First-principles data

perovskite NaTaO3, (111) film at +2% biaxial strain, space group P21/c, pseudocubic axes a ≤ b ≤ c, single domain at 0 K and fixed strain by PBEsol (remark: the same calculation in r2SCAN+rVV10 missed its lab check; a very soft mode makes the permittivity uncertain normal to the film; the soft mode is very sensitive to the pseudopotentials) → lowest principal static permittivity 230, middle principal static permittivity 670, highest principal static permittivity 790
interstitial H near the interface of pseudomorphic Si on Si0.75Ge0.25(001), 6.8 Å into the Si from interface 1, bonded to 2 Si at charge +1, bonded to 1 Si at charge -1, Fermi level at the VBM of Si0.75Ge0.25, against H2 molecules by HISS (remark: one site in one model; not checked against measurements) → formation energy (charge 0) 1.81 eV, formation energy (charge -1) 2.54 eV